Computed values

According to MVS, MoCa$_2$N$_3$ in No. 2 has a theoretical band gap E$_g$ of 1.1 eV. At the DFT-PBEsol level, the (11$\bar{2}$0) TiZrHf$_2$N$_4$ surface in No. 166 (7.9 Å film) shows a theoretical band gap E$_g$ of 0.0 eV. According to DFT-HSE06, the (0001) Ga$_6$Cu$_8$Ni surface in No. 148 (9.9 Å film) has a theoretical band gap E$_g$ of 0.0 eV. According to HSEsol, a (010) surface slab of ZnBeS$_2$ (about 7 Å thick ({110} on the underlying cubic axes), with Se for the outermost S) has a theoretical band gap E$_g$ of 3.7 eV. According to DFT-HSE06, chromium monosilicide (CrSi) in No. 129 has a theoretical band gap E$_g$ of 0.0 eV. Experiment gives CrSi (P213) a band gap of 0 eV (metallic, no gap). At the DFT-HSE06 level, the (11$\bar{2}$0) ZnRh$_2$Sr surface in No. 166 (10.9 Å film) shows a theoretical band gap E$_g$ of 0.0 eV. At the DFT-PBEsol level, the (111) surface of Ra2Si in Fm-3m (9.3 Å film) shows a theoretical band gap E$_g$ of 0.0 eV. At the WC level, V8Ga4B3C in R3m shows a theoretical band gap E$_g$ of 0.0 eV.